DFT results

Task: estimate the r2SCAN result for an O atom (bonded to 1 In, 2 Ga and 1 Zn; 3.48 Å from the defect) at interstitial H (charge +1; as a hydroxyl; nearest metals Zn at 2.5 Å, In at 2.6 Å, Ga at 3.0 Å, In at 3.0 Å and In at 3.2 Å) in non-crystalline InGaZnO4 (remark: such values missed their lab check; a learned potential made the glass; includes a lasting rearrangement of the glass).
Answer: ¹⁷O QCC (C_Q) 2.89 MHz and quadrupolar asymmetry parameter ηQ 0.87